Q: What does transition-state theory on optB88-vdW//r2SCAN+rVV10 (no better than guessing on published processes) give for the initial uptake of MoCl5 after the inhibitor tris(dimethylamino)(methyl)silane (100 Pa; a full layer wherever it stays) on clean Mo(110) surface versus an a-SiO2 surface with 4.1 OH groups per nm² (under 10 Pa of precursor) (remark: r2SCAN+rVV10 missed its lab check on sticking probabilities; first steps on ideal surfaces, not a film's selectivity; one patch of a glass that a learned potential made; the limits are for a further step that takes 1 s or no time; the slab has a lower form; this approach missed its lab check on selectivity; uptake on Mo(110) may be too high; uptake on SiO2 is rough)?
A: The lower bound on log10 of the ratio of uptake rates, Mo(110) to SiO2, at 400 °C is 0.6 and the maximum log10 ratio of uptake rates, Mo(110) over SiO2, at 400 °C (upper bound) is 2.5.